Mg5CdSe6 (C2/m, #12) by MACE-MPA-0 (machine-learned potential) → heat of formation -1.11 eV atom⁻¹
Hf3Cu6Ga5 (C2/m), neutral Ga vacancy (5-fold site), 28-atom cell, from the pure elements by GGA-PBEsol → formation energy 2.17 eV
NaAgC2N2 (R-3m), Au substituting for Ag, 1 in 4 by r²SCAN → unit-cell parameter a 3.609 Å, lattice constant c 27.26 Å, mean dopant–neighbour distance over the 2 closest atoms 1.975 Å, volume change per atom -0.801 %
Sc5GeSeS4 (C2/m, #12) by r²SCAN → volume 20.3 Å^3/atom
Sc4PdNi2Zn (R-3m, #166), (10-10)-oriented surface, slab thickness = 5.2 Å by GGA-PBEsol → calculated VBM–CBM gap 0.00 eV
InCu3O2 (Ibam, #72) by GGA-PBEsol → density of states within about 0.4 eV of the Fermi energy 0.154 states/eV per atom
Mn4AuC2As (P-6m2) by r²SCAN+rVV10 → calculated VBM–CBM gap 0.00 eV
B3 zinc oxide by DD-r²SCANH → calculated largest spacing between adjacent energy levels near the Fermi level 2.452 eV, calculated occupied-unoccupied gap 2.452 eV [observed: band gap 3.27 eV (zinc blende)]
PtTeCl2 (P-1), sheet, 4 layers by N12-SX → calculated VBM–CBM gap 1.91 eV
Y8Nb4Ir16GaSi11 (Imm2, #44) by r²SCAN → unit-cell parameter a 8.182 Å, lattice parameter b 8.200 Å, lattice constant c 20.76 Å
RhCoAl2 (P4/mmm, #123) by PBEsol+DMFT → calculated VBM–CBM gap 0.00 eV
iron disilicide (FeSi2) (Fm-3m, #225), (110)-oriented surface, slab thickness = 3.8 Å by TM → surface energy σ 1.86 J/m^2